Computed values

AlB2-type CrB2 (space group P6/mmm), +2.25% biaxial strain in the (11-20) plane, other dimensions held
functional: SOGGA
lowest optical phonon at the zone centre (negative if imaginary): 399.6 cm⁻¹

HfZrPtS6 (space group P3m1)
functional: rVV10
lowest optical phonon at the zone centre (negative if imaginary): 23.23 cm⁻¹

MgHf3N4 (space group Pm-3m)
functional: PET-OMAD-S (machine-learned potential)
lowest optical phonon at the zone centre (negative if imaginary): 145.3 cm⁻¹

InGaAl3Sb5 (space group Imm2)
functional: HSE
lowest optical phonon at the zone centre (negative if imaginary): 42.69 cm⁻¹

AgZnVSO3 (space group P1)
functional: MACE-MPA-0 (machine-learned potential)
lowest optical phonon at the zone centre (negative if imaginary): 41.24 cm⁻¹

PbAl2O4 (space group P6322)
functional: GGA-PBEsol
lowest optical phonon at the zone centre (negative if imaginary): -134.0 cm⁻¹
mean electronic relative permittivity: 4.121
long-wavelength refractive index (mean over directions): 2.030
birefringence (extraordinary less ordinary index): 0.092
measured: PbAl2O4 (phase not stated): refractive index = 1.85 (at 589 nm, least principal value)

SrAgO2 (space group P4/mmm), +1.6% uniaxial strain along [001], other dimensions held
functional: HSE
lowest optical phonon at the zone centre (negative if imaginary): 96.85 cm⁻¹

TiNb2Al9 (space group Fmmm)
functional: GGA-PBEsol
lowest optical phonon at the zone centre (negative if imaginary): 126.9 cm⁻¹
electron-phonon coupling constant λ: 0.141
electrons' mean free path at 300 K: 14.63 nm

Zr4PtZn (space group Cmmm)
functional: PET-OMAD-S (machine-learned potential)
lowest optical phonon at the zone centre (negative if imaginary): 23.03 cm⁻¹

Mg2Pb2SSe3 (space group P3m1), on the lattice of Mg2Cd2SSe3
functional: GGA-PBEsol
lowest optical phonon at the zone centre (negative if imaginary): -35.44 cm⁻¹

Mg5Y (space group Cmmm), +1.2% shear strain between [001] and [100]
functional: HSE
lowest optical phonon at the zone centre (negative if imaginary): 138.4 cm⁻¹

γ-Mg2GeO4, +3% uniaxial strain along [001], other dimensions held
functional: PET-OMAD-S (machine-learned potential)
lowest optical phonon at the zone centre (negative if imaginary): 166.3 cm⁻¹

ScCuSe2 (space group P-421m)
functional: MACE-MPA-0 (machine-learned potential)
lowest optical phonon at the zone centre (negative if imaginary): 62.14 cm⁻¹

Si2SnGe (space group Cc), -2% uniaxial strain along [001]
functional: SevenNet-0 (machine-learned potential)
lowest optical phonon at the zone centre (negative if imaginary): 75.02 cm⁻¹

Nb2IrPt5 (space group I4/mmm), -3% uniaxial strain along [100], other dimensions held
functional: r²SCAN
lowest optical phonon at the zone centre (negative if imaginary): 65.71 cm⁻¹

LuCoIrGe2 (space group I-4m2), +0.75% biaxial strain in the (001) plane
functional: HSE
lowest optical phonon at the zone centre (negative if imaginary): 95.00 cm⁻¹

Mo3Ag (space group Pm-3n)
functional: GGA-PBEsol
lowest optical phonon at the zone centre (negative if imaginary): 104.5 cm⁻¹

SiS2 (space group Pnnm)
functional: GGA-PBEsol
lowest optical phonon at the zone centre (negative if imaginary): -73.46 cm⁻¹

V2AgGa (space group P4/mmm)
functional: GGA-PBEsol
lowest optical phonon at the zone centre (negative if imaginary): 147.4 cm⁻¹
resistivity from phonons at 300 K (in the basal plane): 22.38 μΩ cm
resistivity from phonons at 300 K (along c): 42.27 μΩ cm
electron-phonon coupling constant λ: 0.485
electrons' mean free path at 300 K: 3.779 nm

AlLaZnIn2 (space group I4mm)
functional: SevenNet-0 (machine-learned potential)
lowest optical phonon at the zone centre (negative if imaginary): 32.09 cm⁻¹

BaCu2As2 (space group P4/mmm), on the lattice of BaPd2As2
functional: HSE
lowest optical phonon at the zone centre (negative if imaginary): 68.19 cm⁻¹

YAgTe2 (space group P212121)
functional: PET-OMat-S (machine-learned potential)
lowest optical phonon at the zone centre (negative if imaginary): 30.72 cm⁻¹

SrPt2Hg3 (space group P6/mmm)
functional: r²SCAN
lowest optical phonon at the zone centre (negative if imaginary): 10.27 cm⁻¹

4H-SiC (space group P63mc), +0.5% biaxial strain in the (10-10) plane
functional: r²SCAN
lowest optical phonon at the zone centre (negative if imaginary): 199.7 cm⁻¹
mean lattice thermal conductivity at 300 K: 374.3 W/(m K)
lattice thermal conductivity across the c axis at 300 K: 400.3 W/(m K)
lattice thermal conductivity along the c axis at 300 K: 322.4 W/(m K)
mean lattice thermal conductivity at 300 K with a single isotope of each element: 420.0 W/(m K)
measured: SiC (4H, P63mc): thermal conductivity = 4.9 W/(cm K) (very high purity, lightly n-type), thermal conductivity = 4.8 W/(cm K) (single crystal, 5e+15 carriers per cm³, in the basal plane, 298 K, n-type, steady-state temperature difference); unstrained SiC (4H, P63mc): thermal conductivity = 345 W/(m K) (single crystal, along c, 300 K, semi-insulating)